elemental tantalum in Im-3m, no. 229, He at a vacancy trap site, He coordination: 14 Ta, includes vacancy creation, reference state: gaseous He
functional: r²SCAN
remark: not checked against measurements
solution energy without ZPE correction: 4.95 eV
E_sol (with ZPE): 5.00 eV

(110) surface of MgF₂, reaction Mg(acnac)* + F* + Hacnac(g) → Mg(acnac)2* + HF(g) (acnac = 4-iminopent-2-en-2-olate) at a top Mg atom (originally bonded to 5 F), 1.58 nm² supercell
functional: RPBE//r2SCAN+rVV10
remark: not checked against measurements; a state may be metastable
ligand uptake energy (negative = exothermic): 2.62 eV

indium gallium zinc oxide in P2/m, no. 10, N(O)–N(O), Ga and Zn ordered in rows, charge +2, spin 1, on the O site with 2 Ga and 2 Zn at a mean 1.99 Å and the O site with 3 In and 1 Zn at a mean 2.12 Å, about C1 symmetry, nucleus: Zn with 3 O at 1.96 to 2.00 Å and 1 N at 2.08 Å, 2.83 Å from the atom with the most spin
functional: DD-PBE0 on HSE06 geometries
remark: the ground state is unsure
quadrupole coupling constant of ⁶⁷Zn: 13.4 MHz
net spin within the atom's Voronoi cell: 0.051 electrons

a-In–Ga–Zn–O with cation ratio In:Ga:Zn = 2:1:3, Zn atom (bonded to 4 O at 1.97 to 2.07 Å), pristine, quenched model 7
functional: r²SCAN
remark: such values missed their lab check; a learned potential made the glass
⁶⁷Zn C_Q: -17.2 MHz
asymmetry parameter η of the electric field gradient tensor: 0.82

a-GaZnO (Ga:Zn = 5:1), O atom (neighbours Ga at 1.87 Å (which has 4 O), Ga at 1.89 Å (5 O), Ga at 2.07 Å (5 O); 4.46 Å from the defect) at an O vacancy holding one H (charge 0; as H on metal; the missing O was bonded to 3 Ga; nearest metals Ga at 1.5 Å, Ga at 2.9 Å, Ga at 3.1 Å, Ga at 3.2 Å and Ga at 3.3 Å)
functional: HSE06 on r2SCAN geometries
remark: not checked against measurements; a learned potential made the glass; this form is never the stable one in HSE06
isotropic component of the ¹⁷O hyperfine tensor: -77.0 MHz
smallest-magnitude principal value of the ¹⁷O hyperfine tensor: -63.0 MHz
principal ¹⁷O hyperfine coupling constant of intermediate magnitude: -63.0 MHz
¹⁷O hyperfine tensor eigenvalue of greatest magnitude: -104 MHz

second saddle point on the aqueous HF pathway for scission of the Si-C bond of Si(OH)₃-CH₃, a model cluster for a low-k organosilicate, no further explicit waters, etchant at 1 mol/L, associative path; at this point: Si-C breaks and H transfer
functional: ωB97M-V/SMD//B3LYP-D4
Si-C WBO (bond to leaving group): 0.40
net atomic charge of the silicon centre from intrinsic atomic orbitals: 1.93 e
charge of the departing C atom in the intrinsic atomic orbital basis: -0.96 e

intact Hf–O bond close to the HfO₂/GaAs(110) interface, 1.8 Å into the amorphous HfO2 from interface 1, the upper (110) face of GaAs against HfO2, total charge 0, reaction: Hf-O + H2 → Hf-H + H-O
functional: r²SCAN
remark: one path at one site in one model; the products have a lower arrangement; not checked against measurements
relative energy of the final state (zero: separated neutral site and H₂ gas molecule): 1.26 eV

PH3 adsorbed on bare 4H-SiC(11-20), coverage 0.93 per nm², intact
functional: HSE06-D3//r2SCAN+rVV10
remark: the same calculation in r2SCAN+rVV10 missed its lab check; at best metastable, as a reacted form is lower in r2SCAN+rVV10
energy of adsorption, negative when adsorption is favorable: -1.58 eV

an α-In2Se3-type monolayer of AlGaSe2Te (Se-Al-Te-Ga-Se from the bottom), the polar form is the one with its fourfold metal below, in the reversed form with its fourfold metal above, on the polar form's lattice
functional: r²SCAN
remark: not checked against measurements; the polar form is unstable
voltage of the top-side vacuum with respect to the bottom-side vacuum: 1.399 V

Si on Ga's site with added H near the interface of amorphous SiO2 on β-Ga2O3(-201), 2.5 Å deep, β-Ga₂O₃ side of interface 1
functional: HSE
remark: one site in one model; its depth differs with its charge
integrated spin density in charge state +2: 0.00 μ_B

cleavage of the Si–Si bond in the Si cluster model SiH₂(SiH₃)-SiH₃ by aqueous HF₂⁻, with 2 extra explicit water molecules and 1 M etchant, via an associative route
functional: ωB97M-V/C-PCM//B3LYP-D4
remark: this method missed its lab check; the change with temperature is unreliable
log10 of the per-bond transition state theory rate in s⁻¹ at 80 °C in 1 M etchant: -2.6

low-cristobalite SiO₂(101) carrying 4.9 single (Q³) SiOH groups per 100 Å², reaction O-Ta(NMe2)3(OH)* + H2O → O-Ta(NMe2)2(OH)2* + HNMe2 (co-reactant's ligand exchange; following O-H* + Ta(NMe2)5 → O-Ta(NMe2)4* + HNMe2 and then O-Ta(NMe2)4* + H2O → O-Ta(NMe2)3(OH)* + HNMe2; the grafted Ta is bonded to one O of the surface), cell area 1.63 nm²
functional: r2SCAN+rVV10
remark: so low a frequency is only rough
lower bound on the imaginary frequency of the transition state: 75 cm⁻¹

diamond-cubic germanium in Fd-3m, no. 227, Ru(Ge), at the measured lattice, charge -1, spin 1/2, about C3v symmetry, nucleus: Ge with 4 Ge at 2.44 to 2.45 Å, 7.94 Å from the atom with the most spin, mean of 3 alike
functional: DD-PBE0 on HSE06 geometries
remark: sensitive to the k-mesh
net spin within the atom's Voronoi cell: 0.011 electrons

elementary step *CH₃CH₂I → *C₂H₅ + *I on Ir(111) in the presence of 1.9 adsorbed MeCp per nm², supercell area of 1.61 nm²
functional: optB88-vdW//rev-vdW-DF2
remark: not checked against measurements
ΔE_rxn (species adsorbed separately): -1.18 eV

the reaction H2O2* → 2 OH* on Mo(110) precovered with 2.3 (Cp) per nm², 1.75 nm² cell
functional: r2SCAN+rVV10//rev-vdW-DF2
remark: the same calculation in rev-vdW-DF2 missed its lab check on clean surfaces' barriers; no saddle, as the path falls straight to the products; a reactant or product has no intact minimum
energy of the highest point on the proposed reaction path with respect to the isolated adsorbed products: 5.49 eV
Ea,app along the proposed path (gas-phase reactant as reference): -0.90 eV

substitutional Mo (Ni site) at the (011) twin boundary of NiSi in the MnP structure, boundary loaded with 1.51 solute atoms per nm²
functional: r²SCAN
remark: not checked against measurements
segregation energy from the same sort of site in bulk NiSi (negative if bound) at the most stable site: -0.17 eV